Calculated properties

Calculations on F-decorated O vacancy near the interface of amorphous HfO₂ on amorphous In₂O₃ (d_int = 0.0 Å (in a-HfO₂, from interface #1)) with HSE06 (remark: one site in one model; shallow levels aren't counted) yield a thermodynamically stable charge state for all Fermi levels in the gap of amorphous In₂O₃ of 1 e.